Computed values

DFT (PBEsol) gives the (001) surface of Fe2Co3 [C2/m] (11.9 Å film) a density of states within about 0.2 eV of the Fermi level of 1.069 states/eV per atom, a spin polarisation near the Fermi level of -57.03 % and a largest spin moment on one atom of 2.715 μB.

DFT (PBE) gives NiPt₅Si₃ [Amm2] a density of states within about 0.2 eV of the Fermi level of 0.221 states/eV per atom.

PW91 gives the (001) surface of PtNiSiGe [P21] (14.1 Å film) a density of states within about 0.2 eV of the Fermi level of 0.347 states/eV per atom.

SCAN predicts that a (001)-oriented surface of rocksalt tantalum(IV) carbide [Fm3̄m] (t_film = 11.2 Å) has a density of states within about 0.2 eV of the Fermi level of 0.310 states/eV per atom.

r2SCAN meta-GGA gives a (112̄0)-oriented surface of TaP (tantalum monophosphide) [P6̄m2] (t_film = 8.2 Å) (remark: doubtful) a density of states within about 0.2 eV of the Fermi level of 0.389 states/eV per atom.

PW91 gives the (110) surface of PbBi [P4/mmm] (7.5 Å film) (remark: doubtful) a density of states within about 0.2 eV of the Fermi level of 0.593 states/eV per atom.

r2SCAN meta-GGA predicts that a (112̄0)-oriented surface of TaTiCN [R3m] (t_film = 4.6 Å) has a density of states within about 0.2 eV of the Fermi level of 0.437 states/eV per atom.

DFT (PBE) gives a two-dimensional (2D) nanosheet of NbScPS₂ [R3m] (layer count 3) a density of states within about 0.2 eV of the Fermi level of 0.442 states/eV per atom.

DFT (PBE) gives Fe2SSe [P4mm] a density of states within about 0.2 eV of the Fermi level of 0.635 states/eV per atom and a mean Fermi velocity of 2.742 10⁵ m/s.

r2SCAN meta-GGA gives a (111)-oriented film of Rh (metallic rhodium) (~11 Å thick) a density of states within about 0.2 eV of the Fermi level of 1.474 states/eV per atom.

optB88-vdW predicts that a (100)-oriented surface of ordered Zr₀.₅Ti₀.₅Si [Pmn2₁] (t_film = 7.5 Å) has a density of states within about 0.2 eV of the Fermi level of 0.627 states/eV per atom.

DFT (PBEsol) gives a (0001)-oriented surface of dhcp cobalt metal [P6₃/mmc] (t_film = 13.9 Å) a density of states within about 0.2 eV of the Fermi level of 0.871 states/eV per atom, a spin polarisation near the Fermi level of -63.41 % and a largest spin moment on one atom of 1.666 μB.

DFT-LDA predicts that a (100)-oriented film of RuB₂ (ruthenium diboride) (thickness of about 7 Å, with substitution of the outermost Ru by Co) has a density of states within about 0.2 eV of the Fermi level of 0.409 states/eV per atom.

DFT-LDA gives a (110)-oriented film of CdAu₂Ca (thickness of about 7 Å, with substitution of the outermost Ca by Ag) (remark: doubtful) a density of states within about 0.2 eV of the Fermi level of 0.429 states/eV per atom.

r²SCAN+D3(BJ) predicts that CuSnO₂ [P4mm] has a density of states within about 0.2 eV of the Fermi level of 0.240 states/eV per atom and a mean Fermi velocity of 5.087 10⁵ m/s.

DFT-LDA predicts that a sheet of GeSe2 [P-3m1] (2 layers) has a density of states within about 0.2 eV of the Fermi level of 0.295 states/eV per atom.